La₅Cu₂Au₃Al₁₅ (No. 107) by DFT (r2SCAN) -> theoretical band-gap energy 0.00 eV
Zn₃Mn₃(AsO₄)₄ (No. 14), (001)-oriented surface by r²SCAN+U -> valence band maximum below the vacuum level 6.17 eV
scheelite HfGeO₄ by r²SCAN+rVV10 -> density 8.50 g/cm3, E_compound − E_competing phases -21 meV per atom, E_coh 6.59 eV per atom
Na₂MgSnTe₄ (No. 121), (110)-oriented surface by r²SCAN+rVV10 (remark: may be polar) -> surface energy per unit area 0.62 J/m²
K₃Nb₈O₁₀F₄ (No. 99) by DFT (r2SCAN) (remark: the magnetic order is undecided) -> maximum local moment m_max 0.11 Bohr magnetons, magnetization 0.01 T, absolute spin polarisation at the Fermi level 13 %, ferromagnetic stabilization energy relative to the lowest competing magnetic order 1 meV per magnetic atom
ZrTiZn2 (Fm-3m) by DFT (r2SCAN) -> magnetic moment per atom 0.00 μB/atom
BiSe₂ (No. 12), temperature: 300 by Boltzmann equation in the hybrid HSE06+D3 (remark: relaxed again to a volume 9% smaller than its try's) -> orientationally averaged κ_ph at room temperature from the BTE with HSE06 force constants 1.08 W m⁻¹ K⁻¹, lattice thermal conductivity along the least conductive direction at room temperature (BTE, HSE06) 0.617 W m⁻¹ K⁻¹, max-to-min anisotropy ratio of the phonon thermal conductivity at room temperature from HSE06 BTE calculations 2.59, avg. phonon linewidth/frequency (300 K, BTE, HSE06) 3.55 %, relative coherence contribution to the lattice thermal conductivity at room temperature (BTE, HSE06) 12.94 %
V6CoNi (Pm-3) by DFT (r2SCAN) -> formation energy -0.17 eV per atom
SrNiF4 (Cmc21) by r²SCAN+U -> volume per atom 13.4 Å³/atom
Sm₂SiO₄Se (No. 57) by hybrid DFT (HSE06) (remark: 4f levels left out) -> theoretical band-gap energy 3.66 eV
alpha-Al₂O₃ (No. 167) by r²SCAN, from the elastic constants -> longitudinal elastic wave velocity of the polycrystalline aggregate 10.93 km s⁻¹, S-wave velocity V_S of the polycrystalline aggregate 6.43 km s⁻¹, Debye temperature θ_D calculated from elastic constants 1038 K [experiment: longitudinal speed of sound = 10.84 km/s (corundum, isotropic polycrystalline average), transverse speed of sound = 6.37 km/s (corundum, isotropic polycrystalline average), Debye temperature = 980 K (sapphire, single crystal, approximate value)]
Ag₅BiO₄ (No. 14) by hybrid DFT (HSE06) -> formation energy -0.32 eV per atom
Cu₂HgGeTe₃Se (No. 8) by r²SCAN+rVV10 -> formation energy -0.16 eV per atom
La₂ReO₅ (No. 87) by DFT (r2SCAN) -> magnetic moment per atom 0.00 μB/atom
HoAu₃Al₇ (No. 167) by r²SCAN+rVV10 -> formation energy -0.55 eV per atom
HfTi3B8 (P6/mmm) by DFT (r2SCAN) -> magnetic moment per atom 0.00 μB/atom
Ba₄Ga₄SnSe₁₂ (No. 114) by DD-r²SCANH with spin-orbit coupling -> theoretical band-gap energy 2.75 eV [experiment: band gap = 2.16 eV (tetragonal)]
SnGeO4 (Cmmm) by PBEsol, with HSE06's band energies -> share of electron resistivity from LA and TA phonon scattering (nearest 5%) 5 %, electron transport lifetime τ_tr 56 fs, best-axis electron mobility from a full-matrix-element calculation 480 cm2/V·s, abs(S) at n_e = 10¹⁸ cm⁻³ (same model) 260 μV K⁻¹, conduction-band density-of-states mass from the HSE06 band structure 0.24 m0, electron mobility weighted by the density-of-states effective mass to the power 3/2 47 cm2/V·s
LiInW2O8 (C2/c) by DD-r²SCANH with spin-orbit coupling -> lowest direct band-to-band transition energy minus band gap in DD-r2SCANH 0.12 eV
PdTeBrCl (No. 2) by rev-vdW-DF2 -> magnetic moment per atom 0.00 μB/atom
Ti2C (Fd-3m) by DFT (r2SCAN) -> λ⟨ω²⟩ (r2SCAN) 312 meV², logarithmic average phonon frequency ω_log 32.2 meV
NiAs-type ScTe (P63/mmc) by r²SCAN, intrinsic part, bands filled at 300 K -> r2SCAN spin Hall conductivity with spin polarization parallel to the spin current 2 ħ/e S/cm, r2SCAN SHC -33 ħ/e S/cm
Sr₂CdBr₆ (No. 147) by hybrid DFT (HSE06) -> theoretical band-gap energy 3.90 eV
MgNi4O8 (R-3m) by derived from displacements and Berry phases for the dielectric response (r²SCAN+U) -> average frequency of the IR-active modes 432 cm-1